r2SCANh predicts that ZnWS4 (space group #13) has a calculated band gap of 0.21 eV.